First-principles data

| Formula | Symmetry | System | Theory | Result |
|---|---|---|---|---|
| LaTiSi2 | Pmn21 | (100) surface, 7.5 Å film | PBEsol | mean density of states in a window of roughly ±0.2 eV centred on EF 0.797 states/eV per atom |
| rhodium nickel arsenide (RhNiAs) | P4/nmm | - | PBE | mean density of states in a window of roughly ±0.2 eV centred on EF 0.162 states/eV per atom |
| ordered GaTe0.5Se0.5 | Cm | - | PBE+D3(BJ) | mean density of states in a window of roughly ±0.2 eV centred on EF 0.016 states/eV per atom |
| fluorite-type CuAl2 (111) surface | - | 9.9 Å film | r2SCAN | mean density of states in a window of roughly ±0.2 eV centred on EF 0.498 states/eV per atom |
| NbW4 | I4/mmm | (110) surface, 4.5 Å film | r2SCAN | mean density of states in a window of roughly ±0.2 eV centred on EF 1.059 states/eV per atom |
| Al2CoCu | P4/mmm | (110) surface, 8.0 Å film | PBEsol | mean density of states in a window of roughly ±0.2 eV centred on EF 0.554 states/eV per atom |
| Pd-Ni compound PdNi2 | C2/c | (001) surface, 4.2 Å film | vdW-DF | mean density of states in a window of roughly ±0.2 eV centred on EF 1.816 states/eV per atom; spin polarisation near the Fermi level -77.85 %; highest spin moment of any atom 0.784 μB |
| ZrSeTe | P3m1 | 2D sheet, 3 layers | LDA | mean density of states in a window of roughly ±0.2 eV centred on EF 0.237 states/eV per atom |